Relaxed structures from a DFT study of an ordered monolayer of the thiol C8H18S (R-SH → RS* + ½ H2, R = octyl) on bare Al(111)

They can include metastable forms, forms that only their symmetry keeps from distorting, and reference structures, such as a clean host or a free molecule. Many lattices were held, and may come from another functional. Learned potentials proposed many of the starting structures, and made any amorphous part.

A slab (12 Al, 8 C, 17 H and 1 S atoms), relaxed in rev-vdW-DF2 with the first 6 atoms held:
38
Lattice="-4.2304 -2.4424 0 0 -4.8848 0 0 0 36" pbc="T T F"
Al -2.82 -3.257 1
Al 0 -3.257 1
Al -1.41 -0.814 1
Al -1.41 -4.071 3.303
Al -2.82 -1.628 3.303
Al 0 -1.628 3.303
Al -2.804 -4.919 5.657
Al -0.015 -4.865 5.658
Al -1.361 -2.42 5.933
Al -3.019 -3.379 7.901
Al -1.616 -5.781 8.336
Al -0.186 -3.403 8.335
S -0.765 -2.075 10.307
H -3.107 -2.524 10.699
C -2.191 -2.709 11.286
H -2.078 -3.803 11.382
H -2.291 -5.81 12.494
C -2.286 -2.022 12.642
H -0.205 -4.621 12.772
H -1.391 -2.253 13.248
C -3.554 -2.433 13.391
H -3.574 -3.535 13.503
H -3.639 -5.561 14.653
C -3.685 -6.662 14.765
H -1.612 -4.309 14.867
H -2.814 -2.053 15.39
C -0.743 -4.601 15.489
H -0.795 -0.82 15.576
H -0.832 -2.877 16.801
C -0.882 -3.981 16.879
H -3.039 -4.069 16.969
H -0.018 -4.279 17.504
H -2.227 -5.481 17.645
C -2.175 -4.378 17.587
C -2.302 -3.786 18.989
H -2.286 -2.683 18.959
H -3.241 -4.094 19.477
H -1.468 -4.111 19.632

A slab (12 Al, 8 C, 17 H and 1 S atoms), relaxed in rev-vdW-DF2 with the first 6 atoms held:
38
Lattice="-4.2304 -2.4424 0 0 -4.8848 0 0 0 36" pbc="T T F"
Al -2.82 -3.257 1
Al 0 -3.257 1
Al -1.41 -0.814 1
Al -1.41 -4.071 3.303
Al -2.82 -1.628 3.303
Al 0 -1.628 3.303
Al -4.204 -7.293 5.675
Al -2.837 -4.851 5.675
Al -1.405 -2.464 5.846
Al -1.408 -5.58 7.915
Al -4.192 -5.561 8.25
Al -2.857 -3.123 8.247
S -1.424 -3.449 10.187
H -1.548 -1.157 11.05
C -1.542 -2.158 11.513
H -3.686 -2.221 11.715
H -0.624 -2.26 12.116
C -2.795 -2.414 12.342
H -2.835 -3.487 12.609
H -2.815 -5.392 13.385
C -2.869 -6.471 13.626
H -0.795 -4.071 13.787
H -1.987 -1.8 14.26
C -4.146 -6.763 14.412
H -4.211 -2.969 14.594
H -4.186 -4.937 15.578
C -0.012 -3.587 15.748
H -2.17 -3.65 15.908
H -3.362 -6.282 16.369
C -1.287 -3.916 16.521
H -1.347 -5.012 16.669
H -1.337 -2.123 17.726
C -1.38 -3.218 17.877
H -3.549 -3.322 18.076
H -0.49 -3.475 18.479
C -2.645 -3.581 18.651
H -2.684 -4.664 18.856
H -2.697 -3.055 19.617

A slab (12 Al, 8 C, 17 H and 1 S atoms), relaxed in rev-vdW-DF2 with the first 6 atoms held:
38
Lattice="-4.2304 -2.4424 0 0 -4.8848 0 0 0 36" pbc="T T F"
Al -2.82 -3.257 1
Al 0 -3.257 1
Al -1.41 -0.814 1
Al -1.41 -4.071 3.303
Al -2.82 -1.628 3.303
Al 0 -1.628 3.303
Al -1.392 -2.474 5.676
Al -4.195 -2.44 5.681
Al -2.836 -4.875 5.833
Al -1.32 -0.856 7.925
Al -4.129 -5.769 8.236
Al -2.704 -3.262 8.234
S -3.649 -4.3 10.196
H -1.354 -4.371 11.004
C -2.334 -4.573 11.473
H -1.895 -1.796 11.476
C -2.331 -5.932 12.158
H -2.532 -3.781 12.211
H -3.365 -6.254 12.382
H -0.538 -0.483 13.23
C -1.519 -0.948 13.455
H -0.661 -2.931 13.557
H -2.034 -5.131 14.138
C -1.277 -2.264 14.187
H -2.24 -2.789 14.341
H -3.891 -3.927 15.398
C -0.596 -2.06 15.541
H -3.833 -6.421 15.663
H -1.241 -1.426 16.178
C -0.279 -3.357 16.281
H -1.208 -3.949 16.397
H -2.949 -4.987 17.538
C -3.881 -5.571 17.657
H -2.905 -2.629 17.826
H -0.326 -2.497 18.263
C -3.584 -6.867 18.405
H -0.279 -4.997 18.585
H -3.114 -6.675 19.383

A slab (28 Al, 16 C, 34 H and 2 S atoms), relaxed in rev-vdW-DF2 with the first 14 atoms held:
80
Lattice="-9.8709 -2.4424 0 0 -4.8848 0 0 0 36" pbc="T T F"
Al -7.051 -5.699 1
Al -4.23 -5.699 1
Al -8.461 -3.257 1
Al -5.641 -3.257 1
Al -2.82 -3.257 1
Al 0 -3.257 1
Al -1.41 -0.814 1
Al -8.461 -6.513 3.303
Al -7.051 -4.071 3.303
Al -4.23 -4.071 3.303
Al -1.41 -4.071 3.303
Al -5.641 -1.628 3.303
Al -2.82 -1.628 3.303
Al 0 -1.628 3.303
Al -8.436 -4.908 5.592
Al -7.034 -2.45 5.617
Al -4.239 -2.487 5.626
Al -1.447 -2.452 5.594
Al -0.031 -0.028 5.587
Al -5.678 -4.887 5.738
Al -2.799 -4.882 5.762
Al -9.844 -5.694 7.825
Al -4.264 -5.875 7.925
Al -8.51 -3.25 7.871
Al -1.414 -0.929 8.15
Al -7.053 -5.784 8.205
Al -2.848 -3.356 8.202
Al -5.655 -3.352 8.271
S -2.175 -4.713 10.164
S -6.714 -4.42 10.223
H -0.074 -3.483 10.395
H -4.746 -5.714 10.839
C -0.797 -3.936 11.102
C -5.508 -5.16 11.416
H -9.456 -3.26 11.396
H -4.266 -3.416 11.673
H -1.248 -3.111 11.681
H -6.077 -5.895 12.011
C -0.104 -0.058 12.012
H -8.206 -6.187 12.322
C -4.86 -4.104 12.304
H -0.859 -0.597 12.615
H -5.64 -3.491 12.793
C -8.977 -6.691 12.937
H -3.251 -5.433 12.863
C -3.961 -4.746 13.364
H -7.779 -3.553 13.393
H -9.496 -5.884 13.492
H -2.536 -3.123 13.538
C -8.311 -2.749 13.938
H -4.577 -5.376 14.034
C -3.18 -3.733 14.203
H -6.549 -6.425 14.262
H -9.091 -3.256 14.54
H -3.882 -3.021 14.677
H -1.654 -5.146 14.8
C -7.345 -2.017 14.868
C -2.32 -4.4 15.277
H -7.88 -6.069 15.363
H -6.154 -3.735 15.442
H -0.818 -2.845 15.418
C -6.7 -2.904 15.931
H -2.973 -4.98 15.959
C -1.474 -3.426 16.098
H -4.968 -1.648 16.247
H -7.493 -3.381 16.54
H -2.132 -2.685 16.591
H -9.861 -2.451 16.655
C -5.751 -2.141 16.856
C -0.615 -4.128 17.151
H -8.922 -5.055 17.269
H -6.306 -6.207 17.351
H -4.51 -3.841 17.435
H -1.275 -4.682 17.845
C -9.594 -5.614 17.941
C -5.094 -3.034 17.908
H -0.324 -2.429 18.493
H -5.854 -3.51 18.55
H -4.415 -2.463 18.56
H -8.967 -6.15 18.671

A slab (28 Al, 16 C, 34 H and 2 S atoms), relaxed in rev-vdW-DF2 with the first 14 atoms held:
80
Lattice="-9.8709 -2.4424 0 0 -4.8848 0 0 0 36" pbc="T T F"
Al -7.051 -5.699 1
Al -4.23 -5.699 1
Al -8.461 -3.257 1
Al -5.641 -3.257 1
Al -2.82 -3.257 1
Al 0 -3.257 1
Al -1.41 -0.814 1
Al -8.461 -6.513 3.303
Al -7.051 -4.071 3.303
Al -4.23 -4.071 3.303
Al -1.41 -4.071 3.303
Al -5.641 -1.628 3.303
Al -2.82 -1.628 3.303
Al 0 -1.628 3.303
Al -5.614 -4.901 5.592
Al -7.071 -2.48 5.59
Al -4.196 -2.456 5.607
Al -1.397 -2.479 5.613
Al -9.853 -2.449 5.642
Al -8.506 -4.88 5.746
Al -2.833 -4.883 5.707
Al -7.002 -5.807 7.851
Al -5.664 -3.287 7.892
Al -1.361 -0.869 7.924
Al -4.194 -5.777 8.064
Al -2.712 -3.266 8.132
Al -9.789 -5.826 8.277
Al -8.415 -3.355 8.277
S -4.105 -4.175 9.943
S -9.182 -4.559 10.307
H -7.063 -5.755 10.403
C -7.707 -5.267 11.163
H -2.565 -1.497 11.277
H -1.547 -4.981 11.64
H -7.138 -4.408 11.56
C -3.679 -4.576 11.713
H -8.637 -2.215 11.832
C -2.485 -5.491 11.929
H -4.597 -5.041 12.107
H -3.542 -3.604 12.217
H -6.146 -2.397 12.203
C -8.059 -6.261 12.265
H -8.715 -5.777 13.012
C -6.796 -1.904 12.955
H -1.281 -2.832 13.123
H -6.212 -5.931 13.345
C -2.452 -1.029 13.401
H -3.411 -1.533 13.641
H -0.337 -1.432 13.644
H -7.65 -3.738 13.743
C -1.303 -1.953 13.796
H -2.423 -5.009 14.04
H -5.148 -3.848 14.07
C -7.076 -2.866 14.112
C -5.801 -3.345 14.808
H -7.73 -2.365 14.851
H -0.246 -4.213 15.059
H -5.23 -2.465 15.164
C -1.431 -2.412 15.25
H -2.401 -2.933 15.378
H -9.204 -5.244 15.612
H -6.634 -5.166 15.638
C -0.304 -3.327 15.722
H -4.138 -5.296 15.892
H -1.48 -1.522 15.91
C -6.049 -4.29 15.984
C -4.758 -4.775 16.646
H -6.682 -3.785 16.739
H -4.167 -3.898 16.972
H -9.106 -3.139 17.018
C -0.47 -3.787 17.171
H -1.431 -4.327 17.271
H -5.586 -1.702 17.54
C -9.193 -7.121 17.647
H -8.231 -6.584 17.593
C -5.004 -5.698 17.839
H -0.55 -2.9 17.827
H -4.059 -1.166 18.283
H -5.574 -5.18 18.629
H -9.335 -2.564 18.689

A slab (28 Al, 16 C, 34 H and 2 S atoms), relaxed in rev-vdW-DF2 with the first 14 atoms held:
80
Lattice="-9.8709 -2.4424 0 0 -4.8848 0 0 0 36" pbc="T T F"
Al -7.051 -5.699 1
Al -4.23 -5.699 1
Al -8.461 -3.257 1
Al -5.641 -3.257 1
Al -2.82 -3.257 1
Al 0 -3.257 1
Al -1.41 -0.814 1
Al -8.461 -6.513 3.303
Al -7.051 -4.071 3.303
Al -4.23 -4.071 3.303
Al -1.41 -4.071 3.303
Al -5.641 -1.628 3.303
Al -2.82 -1.628 3.303
Al 0 -1.628 3.303
Al -2.864 -4.889 5.626
Al -0.01 -4.855 5.591
Al -7.044 -2.416 5.615
Al -4.245 -2.398 5.65
Al -1.409 -2.445 5.607
Al -8.452 -4.913 5.657
Al -5.629 -4.89 5.663
Al -8.483 -3.265 7.804
Al -2.845 -3.248 7.93
Al -1.449 -0.824 7.917
Al -5.66 -3.22 8.008
Al -0.054 -3.247 8.096
Al -7.043 -5.666 8.174
Al -4.248 -5.685 8.544
S -8.583 -6.067 10.042
H -1.979 -4.781 10.627
S -4.254 -5.619 10.824
H -9.136 -3.809 10.766
H -3.163 -3.449 10.838
C -2.873 -4.454 11.195
C -8.87 -4.734 11.303
H -6.829 -4.116 11.673
H -9.757 -5.09 11.854
C -7.688 -4.526 12.237
H -6.828 -6.505 12.253
H -1.405 -1.335 12.475
C -2.521 -4.395 12.676
H -1.727 -3.633 12.779
C -7.259 -5.79 12.978
H -7.988 -3.747 12.965
H -3.38 -4.017 13.259
C -2.011 -0.831 13.252
H -8.153 -6.285 13.411
H -2.858 -1.508 13.461
H -5.385 -4.969 13.656
H -5.245 -2.546 13.976
C -6.241 -5.522 14.083
H -0.311 -4.848 14.255
H -0.041 -2.475 14.282
C -1.153 -0.638 14.504
C -5.737 -1.918 14.744
H -6.689 -4.858 14.847
H -6.602 -2.509 15.105
C -0.594 -1.937 15.076
H -1.738 -4.997 15.285
H -1.428 -2.603 15.366
H -3.921 -1.068 15.564
H -3.71 -3.552 15.747
C -4.776 -1.682 15.907
H -8.465 -6.027 16.032
H -8.693 -3.515 15.965
C -9.534 -4.169 16.269
C -4.25 -2.976 16.523
H -5.283 -5.972 16.69
C -8.977 -5.471 16.839
H -5.106 -3.609 16.821
H -0.198 -1.176 17.067
H -9.816 -6.113 17.164
H -2.467 -2.13 17.456
H -7.162 -4.619 17.698
C -3.338 -2.75 17.726
C -8.011 -5.255 18.003
H -2.959 -3.702 18.134
H -7.601 -6.208 18.375
H -3.876 -2.229 18.535
H -8.514 -4.752 18.846

A slab (16 Al, 8 C, 17 H and 1 S atoms), relaxed in rev-vdW-DF2 with the first 8 atoms held:
42
Lattice="2.8203 4.8848 0 -2.8203 4.8848 0 0 0 36" pbc="T T F"
Al 0 1.628 1
Al -1.41 4.071 1
Al 1.41 4.071 1
Al 0 6.513 1
Al 0 3.257 3.303
Al -1.41 5.699 3.303
Al 1.41 5.699 3.303
Al 0 8.141 3.303
Al -1.384 2.413 5.651
Al -2.809 4.875 5.654
Al 0.036 4.872 5.651
Al 1.393 2.449 5.773
Al -1.43 4.074 7.938
Al 0.085 6.456 7.965
Al 0.039 1.585 8.289
Al 1.459 4.053 8.29
S 0.489 2.947 10.256
H -0.132 6.9 10.746
H -1.689 5 11.144
C -1.052 7.053 11.343
C -1.541 5.744 11.951
H -0.826 7.8 12.124
H 0.29 1.016 12.423
H 0.432 5.049 12.504
H -1.114 3.115 12.812
C -0.556 5.195 12.986
C -1.015 3.875 13.61
H -0.404 5.948 13.784
H -2.029 4.008 14.039
H 0.947 3.248 14.275
H -0.599 1.267 14.528
C -0.071 3.362 14.699
C -0.507 2.035 15.321
H 0.02 4.126 15.496
H 1.298 7.032 15.753
H -1.359 6.312 15.976
H -0.06 9.181 16.243
C 0.447 1.529 16.406
C 0.009 0.197 17.014
H 0.53 2.294 17.201
H 1.835 5.168 17.484
H -2.105 4.734 17.785

A slab (16 Al, 8 C, 17 H and 1 S atoms), relaxed in rev-vdW-DF2 with the first 8 atoms held:
42
Lattice="-5.6405 0 0 0 -4.8848 0 0 0 36" pbc="T T F"
Al -2.82 -3.257 1
Al 0 -3.257 1
Al -4.23 -0.814 1
Al -1.41 -0.814 1
Al -4.23 -4.071 3.303
Al -1.41 -4.071 3.303
Al -2.82 -1.628 3.303
Al 0 -1.628 3.303
Al -4.224 -2.374 5.647
Al -1.413 -2.376 5.643
Al -2.82 -4.866 5.662
Al -5.638 -0.011 5.734
Al -5.639 -3.195 7.832
Al -2.821 -3.187 7.981
Al -4.2 -0.735 8.186
Al -1.428 -0.733 8.169
S -0.009 -1.043 10.129
H -5.12 -3.675 10.899
H -1.946 -3.657 10.878
C -0.025 -4.526 11.339
C -1.439 -4.125 11.745
H -2.028 -0.142 12.001
H -5.091 -0.005 12.208
H -3.329 -2.193 12.501
H -0.819 -2.271 12.669
C -1.433 -3.155 12.928
C -2.831 -2.703 13.351
H -3.453 -3.592 13.576
H -0.928 -3.635 13.789
H -4.716 -0.815 14.219
H -2.193 -0.888 14.345
C -2.808 -1.781 14.571
C -4.192 -1.339 15.044
H -4.808 -2.231 15.27
H -2.289 -2.297 15.404
H -3.543 -4.417 16.039
H -0.443 -4.348 15.956
C -4.149 -0.428 16.272
C -5.537 -0.002 16.75
H -0.506 -0.878 17.028
H -3.618 -0.949 17.09
H -5.481 -4.223 17.626

A slab (16 Al, 8 C, 17 H and 1 S atoms), relaxed in rev-vdW-DF2 with the first 8 atoms held:
42
Lattice="2.8203 4.8848 0 -2.8203 4.8848 0 0 0 36" pbc="T T F"
Al 0 1.628 1
Al -1.41 4.071 1
Al 1.41 4.071 1
Al 0 6.513 1
Al 0 3.257 3.303
Al -1.41 5.699 3.303
Al 1.41 5.699 3.303
Al 0 8.141 3.303
Al 1.384 2.412 5.648
Al -0.041 4.878 5.649
Al 2.807 4.879 5.661
Al -1.395 2.451 5.789
Al 1.392 4.06 7.912
Al -0.126 6.441 7.984
Al -0.055 1.578 8.305
Al -1.474 4.042 8.302
S -0.973 2.697 10.29
H 1.235 3.662 10.688
H -0.306 5.542 11.163
C 0.342 3.488 11.319
C -0.146 4.785 11.955
H 0.61 2.74 12.085
H -1.129 4.615 12.434
H 1.834 5.462 12.508
H 0.301 7.404 12.826
C 0.846 5.321 12.991
C 0.399 6.641 13.622
H 0.994 4.561 13.783
H -0.613 6.515 14.056
H -0.447 2.356 14.274
H -1.959 4.361 14.53
C 1.356 7.143 14.704
C -1.878 3.594 15.325
H 1.441 6.38 15.502
H -0.074 8.384 15.757
H 0.102 4.166 15.978
H -1.37 6.216 16.233
C -0.915 4.087 16.407
C -1.327 5.432 17.006
H -0.849 3.326 17.207
H -2.328 5.371 17.467
H -0.621 5.765 17.783
